DFT results

SrCaO2 [R-3m]; PBEsol; lowest optical phonon at the zone centre (negative if imaginary): 138.4 cm⁻¹; mean electronic relative permittivity: 3.894; mean lattice thermal conductivity at 300 K: 7.752 W/(m K); lattice thermal conductivity across the c axis at 300 K: 7.878 W/(m K); lattice thermal conductivity along the c axis at 300 K: 7.499 W/(m K); mean lattice thermal conductivity at 300 K with a single isotope of each element: 7.800 W/(m K)
HfZrCTe [P6_3mc]; PET-MAD-S 1.6 (machine-learned potential); lowest optical phonon at the zone centre (negative if imaginary): 68.90 cm⁻¹
γ-magnesium orthogermanate, +3% uniaxial strain along [001], other dimensions held; r2SCAN; lowest optical phonon at the zone centre (negative if imaginary): 196.5 cm⁻¹
MgY2Rh2 [Immm], at 1.5 GPa; HSE06; lowest optical phonon at the zone centre (negative if imaginary): 99.73 cm⁻¹
La2CCl2 [P-3m1]; HSE06+D3(BJ); lowest optical phonon at the zone centre (negative if imaginary): -97.81 cm⁻¹
Ti2Sn2PtS10 [P-3m1], on the lattice of Zr2Sn2PtS10; rVV10; lowest optical phonon at the zone centre (negative if imaginary): -87.26 cm⁻¹
PbSnO3 (lead metastannate) [R-3], at 9 GPa; r2SCAN; lowest optical phonon at the zone centre (negative if imaginary): 98.82 cm⁻¹; mean electronic relative permittivity: 4.944; long-wavelength refractive index (mean over directions): 2.223; birefringence (extraordinary less ordinary index): -0.024
TiMoReS6 [Cm], at 4.5 GPa; r2SCAN+D3(BJ); lowest optical phonon at the zone centre (negative if imaginary): 122.9 cm⁻¹
LaHf2CoIr [Cmcm]; r2SCAN; lowest optical phonon at the zone centre (negative if imaginary): 45.05 cm⁻¹
Ba3NiO4 [R-3c]; rigid-ion Morse (force field); lowest optical phonon at the zone centre (negative if imaginary): 38.61 cm⁻¹
ZrZn6 [Fm-3m]; MACE-MPA-0 (machine-learned potential); lowest optical phonon at the zone centre (negative if imaginary): 49.38 cm⁻¹
TaVCrRu [P4mm]; PBEsol; lowest optical phonon at the zone centre (negative if imaginary): 130.1 cm⁻¹